monoclinic zirconia, lanthanum–silicon complex (La_Zr–Si_Zr), charge -1, atom: O with 1 Si at 1.67 Å, 1 Zr at 2.15 Å and 1 La at 2.39 Å, 1.7 Å from the defect by HSE06 ΔSCF on r²SCAN geometries (remark: such values missed their lab check) -> oxygen 1s core-electron binding energy minus its value at the same site in the defect-free lattice 0.54 eV, O 1s XPS chemical shift vs. the mean of all oxygen sites in the defect-free crystal 0.29 eV
amorphous HfO2 on amorphous In3GaZn2O8, O atom (bonded to 3 Hf at 2.03 to 2.12 Å; 2.4 Å from the defect's centre; 3.2 Å into the amorphous HfO2 from the interface) at an O vacancy (charge 0; 5.5 Å into the amorphous HfO2 from the interface) in a stack by r²SCAN ΔSCF on HSE06 geometries (remark: atoms' shifts narrowly missed their lab check; one small model of the interface) -> O 1s BE shift (reference: mean peak position inside the amorphous HfO₂, defect absent) -0.07 eV
fluorine-terminated anatase TiO₂(101) with 5.2 terminal and 5.2 bridging F atoms per square nanometre, O atom (bonded to H and C, and to Ti of the surface; donating an H bond to F) of intact adsorbed MeOH, coverage 0.86 × 10¹⁴ cm⁻² by r²SCAN ΔSCF on r²SCAN+rVV10 geometries (remark: not checked against measurements) -> O 1s core-level shift relative to O bonded to H and C in gas-phase methanol 0.79 eV, initial-state part of the O 1s shift (relative to O bonded to H and C in gaseous MeOH) 3.08 eV, final-state (screening) part of the O 1s shift (relative to O bonded to H and C in gaseous MeOH) -2.29 eV
amorphous SiO₂ surface with OH at an areal density of 4.1 nm⁻², O atom (in a molecule with no bond to the surface; bonded to C and Si; accepting an H bond from O; one of 2 alike) of intact adsorbed SiPh(OMe)3, coverage 0.69 × 10¹⁴ cm⁻² by PBEsol ΔSCF on r²SCAN+rVV10 geometries (remark: not checked against measurements; one small patch, and a learned potential made the glass; the surface is metastable, as it has a lower form) -> core-level O 1s binding-energy shift (relative to O bonded to C and Si in gaseous SiPh(OMe)3) 0.39 eV
hexagonal lanthanum oxide, oxygen–oxygen complex (Oᵢ–Oᵢ), charge -2, on the O site with 6 La at 2.73 Å, atom: O with 1 O at 1.46 Å and 4 La at 2.46 to 3.19 Å, part of the defect by PBEsol ΔSCF on r²SCAN geometries (remark: such values missed their lab check) -> O 1s XPS chemical shift vs. the mean of all oxygen sites in the defect-free crystal 2.39 eV
Si(111) with an overlayer of SiO₂ (model 2), O atom (bonded to 1 Si at 1.55 Å; 0.0 Å from the defect's centre; 0.8 Å into the amorphous SiO2 from the interface) at an O dangling bond (backed by one Si) (charge -1; 0.8 Å into the amorphous SiO2 from the interface) in a stack by HSE06 ΔSCF (remark: atoms' shifts narrowly missed their lab check; one small model of the interface) -> O 1s CLS vs. the same atom with the defect absent -4.41 eV
amorphous mixed oxide of indium, gallium and zinc in the atomic proportions 3:2:1, O atom (neighbours Ga at 1.85 Å (which has 4 O), Zn at 1.94 Å (4 O), In at 2.24 Å (5 O); 2.51 Å from the defect) at an O vacancy with one H 2.8 Å away (charge -1; as H on metal; the missing O was bonded to 4 In; the metals nearest to the vacant site are In at 1.7 Å, In at 2.0 Å, In at 2.2 Å, In at 2.4 Å and Ga at 3.4 Å) by HSE06 ΔSCF on r²SCAN geometries (remark: not checked against measurements; a learned potential made the glass; it may ionize in a larger cell; metals trap two of the electrons, and in HSE06 such forms are almost never as stable as charge +1; without the cell's charged background, about 0.2 eV higher per unit of positive charge) -> ΔBE(O 1s) relative to the O mean in the defect-free film -0.51 eV
amorphous InZnO_x (In/Zn = 1/5), O atom (neighbours Zn at 1.89 Å (which has 4 O), Zn at 1.94 Å (4 O), Zn at 1.96 Å (3 O), Zn at 2.04 Å (5 O); 2.79 Å from the defect) at interstitial H (charge -1; as H on metal; nearest metals Zn at 1.7 Å, Zn at 1.7 Å, Zn at 2.9 Å, Zn at 3.1 Å and Zn at 3.2 Å) by r²SCAN ΔSCF (remark: not checked against measurements; a learned potential made the glass; usually not the lowest form at this charge; without the cell's charged background, about 0.2 eV higher per unit of positive charge) -> ΔBE(O 1s) relative to the O mean in the defect-free film -0.28 eV
amorphous GaZnO_x (Ga/Zn = 5/1), O atom (neighbours Ga at 1.81 Å (which has 5 O), Ga at 1.83 Å (5 O), Zn at 1.99 Å (4 O); 3.27 Å from the defect) at an O vacancy holding one H (charge -1; as H on metal; the missing O was bonded to 2 Ga and 2 Zn; nearest metals Zn at 1.6 Å, Ga at 1.8 Å, Ga at 2.1 Å, Zn at 2.2 Å and Ga at 3.2 Å) by LAK ΔSCF on r²SCAN geometries (remark: not checked against measurements; a learned potential made the glass; metals trap two of the electrons; without the cell's charged background, about 0.2 eV higher per unit of positive charge) -> ΔBE(O 1s) relative to the O mean in the defect-free film -0.80 eV
amorphous In2O3, O atom (neighbours In at 2.13 Å (which has 5 O), In at 2.13 Å (5 O), In at 2.26 Å (6 O), In at 2.27 Å (6 O)), defect-free, quenched sample 5 by LAK ΔSCF on r²SCAN geometries (remark: not checked against measurements; a learned potential made the glass) -> ΔBE(O 1s) relative to the O mean in the defect-free film 0.56 eV
a-HfO₂ on a-Al₂O₃, O atom (bonded to 3 Al at 1.74 to 1.88 Å; 2.5 Å from the defect's centre; 2.0 Å into the amorphous Al2O3 from the interface) at an O vacancy (charge +2; 0.1 Å into the amorphous Al2O3 from the interface) in a stack by PBEsol ΔSCF on HSE06 geometries (remark: atoms' shifts narrowly missed their lab check; one small model of the interface; includes a wider rearrangement of the stack; atoms move off their sites; a lower structure may be missing) -> O 1s BE shift (reference: mean peak position inside the amorphous Al₂O₃, defect absent) 0.59 eV, oxygen 1s chemical shift excluding final-state screening, referred to the average photoemission line inside the amorphous Al₂O₃ film without the defect 0.41 eV, final-state term in ΔE_B(O 1s), taking the interior mean of the defect-free amorphous Al₂O₃ as zero 0.18 eV
amorphous In-Zn oxide (In:Zn = 1:2), O atom (neighbours Zn at 1.94 Å (which has 4 O), Zn at 2.03 Å (3 O), In at 2.11 Å (5 O), Zn at 2.22 Å (5 O); 3.25 Å from the defect) at an O vacancy (charge 0; the missing O was bonded to 3 In and 2 Zn; nearest metals Zn at 1.6 Å, In at 1.9 Å, In at 2.4 Å, Zn at 2.4 Å and In at 2.7 Å) by HSE06 ΔSCF on r²SCAN geometries (remark: not checked against measurements; a learned potential made the glass; includes a lasting rearrangement of the glass) -> ΔBE(O 1s) relative to the O mean in the defect-free film -0.43 eV
SiO2 on the polar faces of GaN, O atom (bonded to 1 Si at 1.59 Å and 1 Ga at 1.81 Å with an angle of 125°; 4.3 Å from the defect's centre; 1.0 Å into the amorphous SiO2 from the interface at the Ga face (0001) of GaN) at an N vacancy with added O (charge -1; 1.4 Å into the GaN from the interface at the Ga face (0001) of GaN) in a stack by PBEsol ΔSCF on HSE06 geometries (remark: atoms' shifts narrowly missed their lab check; one small model of the interface) -> O 1s BE shift (reference: mean peak position inside the amorphous SiO₂, defect absent) -2.04 eV, oxygen 1s chemical shift excluding final-state screening, referred to the average photoemission line inside the amorphous SiO₂ film without the defect -1.02 eV, final-state term in ΔE_B(O 1s), taking the interior mean of the defect-free amorphous SiO₂ as zero -1.02 eV
a-Al₂O₃ on a-InGaZn₄O₇, O atom (bonded to 3 Al at 1.74 to 1.91 Å and 1 Zn at 2.05 Å; 2.4 Å from the defect's centre; 2.1 Å into the amorphous Al2O3 from the interface) at an O vacancy (charge 0; 0.1 Å into the amorphous Al2O3 from the interface) in a stack by PBEsol ΔSCF on HSE06 geometries (remark: atoms' shifts narrowly missed their lab check; one small model of the interface; includes a wider rearrangement of the stack) -> O 1s BE shift (reference: mean peak position inside the amorphous Al₂O₃, defect absent) 0.02 eV, oxygen 1s chemical shift excluding final-state screening, referred to the average photoemission line inside the amorphous Al₂O₃ film without the defect 0.24 eV, final-state term in ΔE_B(O 1s), taking the interior mean of the defect-free amorphous Al₂O₃ as zero -0.22 eV
orthorhombic Hf0.5Zr0.5O2(100) on amorphous Al2O3, O atom (bonded to 2 Al at 1.84 to 2.14 Å, 1 Hf at 2.22 Å and 1 Zr at 2.32 Å; 2.2 Å from the defect's centre; 0.1 Å into the amorphous Al2O3 from the interface) at an O vacancy (charge +2; at the interface) in a stack by r²SCAN ΔSCF on HSE06 geometries (remark: atoms' shifts narrowly missed their lab check; one small model of the interface; the alloy is an ordered stand-in) -> O 1s CLS vs. the same atom with the defect absent 0.67 eV
amorphous GaZnO_x (Ga/Zn = 1/5), O atom (neighbours Ga at 1.84 Å (which has 4 O), Zn at 1.91 Å (3 O), Zn at 1.99 Å (4 O); 3.03 Å from the defect) at an O vacancy (charge +2; the missing O was bonded to 1 Ga and 3 Zn; nearest metals Zn at 2.3 Å, Zn at 2.4 Å, Zn at 2.5 Å, Ga at 3.1 Å and Zn at 3.4 Å) by LAK ΔSCF on r²SCAN geometries (remark: not checked against measurements; a learned potential made the glass; includes a lasting rearrangement of the glass; without the cell's charged background, about 0.2 eV higher per unit of positive charge) -> ΔBE(O 1s) relative to the O mean in the defect-free film 0.50 eV
amorphous InGaZnO₄ (a-InGaZnO₄), O atom (neighbours Ga at 1.87 Å (which has 5 O), In at 1.99 Å (5 O), In at 2.17 Å (6 O); 2.56 Å from the defect) at an O vacancy (charge +2; the missing O was bonded to 2 In and 2 Ga; nearest metals In at 2.2 Å, Ga at 2.3 Å, Ga at 2.4 Å, In at 2.7 Å and Ga at 3.3 Å) by LAK ΔSCF on r²SCAN geometries (remark: not checked against measurements; a learned potential made the glass; without the cell's charged background, about 0.2 eV higher per unit of positive charge) -> ΔBE(O 1s) relative to the O mean in the defect-free film -0.23 eV
amorphous In-Ga-Zn oxide (In:Ga:Zn = 5:1:6), O atom (neighbours Zn at 1.90 Å (which has 3 O), Zn at 1.91 Å (3 O), Zn at 1.98 Å (5 O), In at 2.23 Å (5 O); 3.08 Å from the defect) at an O vacancy (charge +2; the missing O was bonded to 4 Zn; nearest metals Zn at 2.5 Å, Zn at 2.6 Å, Zn at 2.6 Å, Zn at 2.9 Å and Zn at 3.0 Å) by HSE06 ΔSCF on r²SCAN geometries (remark: not checked against measurements; a learned potential made the glass; without the cell's charged background, about 0.2 eV higher per unit of positive charge) -> ΔBE(O 1s) relative to the O mean in the defect-free film 0.61 eV
(010)-oriented monoclinic HfO₂ between (110)-oriented tungsten electrodes with an additional 5.6 oxygen atoms per square nanometre, O atom (bonded to 2 W at 2.08 to 2.23 Å, 1 Hf at 2.17 Å and 1 La at 2.79 Å; bonded to the added La; 1.7 Å into the monoclinic HfO2(010) from the electrode's outer plane) at La on Hf's site (2.7 Å into the monoclinic HfO2(010) from the electrode's outer plane) in a stack by r²SCAN ΔSCF (remark: atoms' shifts narrowly missed their lab check; one small model of the interface; includes a wider rearrangement of the stack; atoms move off their sites; the shift's zero is unsure by a few tenths of an eV) -> O 1s binding energy minus its mean over atoms 3 to 5.5 Å from the metal in monoclinic HfO₂(010) without the defect -0.74 eV
a-Al₂O₃ on a-InGaZnO₄, O atom (bonded to 1 H at 1.00 Å and 2 Ga at 1.80 to 2.00 Å; bonded to the added H; 2.4 Å into the amorphous InGaZnO4 from the interface) at an O vacancy with added 2 H (charge +4; 1.9 Å into the amorphous InGaZnO4 from the interface) in a stack by PBEsol ΔSCF on HSE06 geometries (remark: atoms' shifts narrowly missed their lab check; one small model of the interface; includes a wider rearrangement of the stack; atoms move off their sites; the passivant doesn't stay bonded at the defect) -> O 1s CLS vs. the same atom with the defect absent 2.71 eV, O 1s ΔBE, initial-state part (with defect minus without, same atom) 2.37 eV, final-state contribution to the O 1s core-level shift relative to the same atom without the defect 0.34 eV
HfO2/SiO2 on Si0.5Ge0.5(001) strained to Si, O atom (bonded to 2 Si at 1.64 Å with an angle of 163°; 2.4 Å into the amorphous SiO2 from the Si0.5Ge0.5/SiO2 interface at the channel's upper face) in a stack by HSE06 ΔSCF (remark: atoms' shifts narrowly missed their lab check; one small model of the interface; the alloy is an ordered stand-in) -> O 1s BE shift (vs. mean line inside the a-SiO₂ on top of the channel) 0.08 eV
amorphous mixed oxide of indium, gallium and zinc in the atomic proportions 1:1:2, hydroxyl's O at an O vacancy holding two H (charge +2) by HSE06 ΔSCF on r²SCAN geometries (remark: a learned potential made the glass; without the cell's charged background, about 0.2 eV higher per unit of positive charge; some sites include a lasting rearrangement of the glass) -> O 1s BE shift vs. the defect-free film's O mean (average of 8 sites) 1.68 eV, ΔBE(O 1s) relative to the O mean in the defect-free film (min of 8 sites) 1.16 eV, highest of 8 site-resolved oxygen 1s binding-energy shifts, with the oxygen mean in the defect-free film taken as zero 2.05 eV
amorphous mixed oxide of indium, gallium and zinc in the atomic proportions 10:1:1, O atom (of a hydroxyl; neighbours Zn at 2.00 Å (which has 5 O), In at 2.24 Å (6 O), In at 2.32 Å (6 O); H at 0.990 Å; 0.99 Å from the defect) at interstitial H (charge +1; as a hydroxyl; nearest metals Zn at 2.5 Å, In at 2.8 Å, In at 2.9 Å, In at 3.0 Å and In at 3.0 Å) by LAK ΔSCF on r²SCAN geometries (remark: a learned potential made the glass; the structure isn't a minimum in HSE06; includes a lasting rearrangement of the glass; without the cell's charged background, about 0.2 eV higher per unit of positive charge) -> ΔBE(O 1s) relative to the O mean in the defect-free film 1.46 eV
amorphous mixed oxide of indium, gallium and zinc in the atomic proportions 2:1:3, O atom (of a hydroxyl; neighbours In at 2.16 Å (which has 6 O), In at 2.22 Å (5 O), Zn at 2.28 Å (5 O); H at 0.964 Å; 0.96 Å from the defect) at interstitial H (charge +1; as a hydroxyl; nearest metals In at 2.7 Å, In at 2.8 Å, Zn at 2.8 Å, Zn at 2.8 Å and Ga at 3.1 Å) by r²SCAN ΔSCF (remark: a learned potential made the glass; includes a lasting rearrangement of the glass; without the cell's charged background, about 0.2 eV higher per unit of positive charge) -> ΔBE(O 1s) relative to the O mean in the defect-free film 1.25 eV
GaN(0001)–Al₂SiO₅ interface structure, O atom (bonded to 1 Si at 1.56 Å and 1 Al at 1.73 Å with an angle of 163°; 3.3 Å from the defect's centre; 2.7 Å into the amorphous Al2SiO5 from the interface at the Ga face (0001) of GaN) at a Ga dangling bond (backed by three N) with added F (charge 0; 0.2 Å into the GaN from the interface at the Ga face (0001) of GaN) in a stack by PBEsol ΔSCF on HSE06 geometries (remark: atoms' shifts narrowly missed their lab check; one small model of the interface) -> O 1s BE shift (reference: mean peak position inside the amorphous Al₂SiO₅, defect absent) -0.75 eV, oxygen 1s chemical shift excluding final-state screening, referred to the average photoemission line inside the amorphous Al₂SiO₅ film without the defect -0.78 eV, final-state term in ΔE_B(O 1s), taking the interior mean of the defect-free amorphous Al₂SiO₅ as zero 0.03 eV
W(001)/Hf₀.₅Zr₀.₅O₂ (orthorhombic)/W(001) + 6.0 O/nm², O atom (bonded to 1 Si at 1.70 Å, 2 Hf at 2.19 to 2.28 Å and 1 Zr at 2.33 Å; bonded to the added Si; 4.4 Å into the orthorhombic Hf0.5Zr0.5O2 from the electrode's outer plane that the polarization points towards) at Si on Zr's site (3.5 Å into the orthorhombic Hf0.5Zr0.5O2 from the electrode's outer plane that the polarization points towards) in a stack by LAK ΔSCF on r²SCAN geometries (remark: atoms' shifts narrowly missed their lab check; one small model of the interface; the stack has a lower, rebuilt form; atoms move off their sites; the shift's zero is unsure by a few tenths of an eV) -> O 1s XPS shift relative to the mean line of pristine orthorhombic-phase Hf₀.₅Zr₀.₅O₂, 3 to 5.5 Å from the metal 1.89 eV
amorphous In-Ga oxide (In:Ga = 1:5), O atom (of a hydroxyl; neighbours Ga at 1.87 Å (which has 4 O), Ga at 2.29 Å (5 O); H at 0.969 Å; 0.97 Å from the defect) at interstitial H (charge -1; as a hydroxyl; nearest metals Ga at 2.4 Å, Ga at 2.6 Å, Ga at 2.7 Å, Ga at 2.7 Å and Ga at 2.8 Å) by HSE06 ΔSCF on r²SCAN geometries (remark: a learned potential made the glass; metals trap two of the electrons, and in HSE06 such forms are almost never as stable as charge +1; without the cell's charged background, about 0.2 eV higher per unit of positive charge) -> ΔBE(O 1s) relative to the O mean in the defect-free film 1.13 eV
monoclinic HfO2(010) between TiN(001) electrodes, O atom (bonded to 2 Hf at 2.01 to 2.04 Å and 1 Ti at 2.14 Å; 3.0 Å from the defect's centre; 2.1 Å into the monoclinic HfO2(010) from the electrode's outer plane) at Al on Hf's site (3.3 Å into the monoclinic HfO2(010) from the electrode's outer plane) in a stack by LAK ΔSCF on r²SCAN geometries (remark: atoms' shifts narrowly missed their lab check; one small model of the interface; the stack has a lower, rebuilt form; the shift's zero is unsure by a few tenths of an eV) -> O 1s binding energy minus its mean over atoms 3 to 5.5 Å from the metal in monoclinic HfO₂(010) without the defect -0.51 eV
amorphous mixed oxide of indium, gallium and zinc in the atomic proportions 1:4:1, O atom (neighbours Ga at 1.89 Å (which has 5 O), Ga at 1.97 Å (5 O), Zn at 2.03 Å (4 O), In at 2.29 Å (5 O); 3.65 Å from the defect) at interstitial H (charge -1; as H on metal; nearest metals Ga at 1.8 Å, In at 1.9 Å, Ga at 2.2 Å, Ga at 3.2 Å and Ga at 3.3 Å) by r²SCAN ΔSCF (remark: not checked against measurements; a learned potential made the glass; usually not the lowest form at this charge; includes a lasting rearrangement of the glass; without the cell's charged background, about 0.2 eV higher per unit of positive charge) -> ΔBE(O 1s) relative to the O mean in the defect-free film -0.68 eV
amorphous In-Ga oxide (In:Ga = 1:2), O atom (neighbours Ga at 1.84 Å (which has 4 O), Ga at 1.87 Å (5 O), Ga at 1.89 Å (6 O)), defect-free, quenched sample 6 by HSE06 ΔSCF on r²SCAN geometries (remark: not checked against measurements; a learned potential made the glass) -> ΔBE(O 1s) relative to the O mean in the defect-free film -0.48 eV
amorphous HfO₂/monolayer WSe₂ stack, O atom (bonded to 1 H at 0.97 Å and 2 Hf at 2.11 to 2.16 Å; bonded to the added H; 0.8 Å into the amorphous HfO2 from the interface) at a Se vacancy with added 2 H (charge +2; 1.3 Å into the monolayer WSe2 from the interface) in a stack by PBEsol ΔSCF on HSE06+D3(BJ) geometries (remark: atoms' shifts narrowly missed their lab check; one small model of the interface) -> O 1s BE shift (reference: mean peak position inside the amorphous HfO₂, defect absent) 1.61 eV, oxygen 1s chemical shift excluding final-state screening, referred to the average photoemission line inside the amorphous HfO₂ film without the defect 1.17 eV, final-state term in ΔE_B(O 1s), taking the interior mean of the defect-free amorphous HfO₂ as zero 0.44 eV
amorphous In-Ga-Zn oxide (In:Ga:Zn = 1:3:6), O atom (neighbours Zn at 1.93 Å (which has 4 O), Zn at 1.96 Å (4 O), Zn at 1.99 Å (4 O), Zn at 2.04 Å (4 O)), defect-free, quenched sample 6 by r²SCAN ΔSCF (remark: not checked against measurements; a learned potential made the glass) -> ΔBE(O 1s) relative to the O mean in the defect-free film 0.10 eV